DFT results

When the P–Al complex (P_{Si}–Al_{Si}) in 4H-SiC (P6_3mc) (4H polytype, charge 0, on the Si site with 4 C at 1.88 to 1.89 Å, atom: Al with 4 C at 1.96 to 2.01 Å, part of the defect) is calculated with DFT (r2SCAN), the ground-state Bader charge of Al is 2.30 e.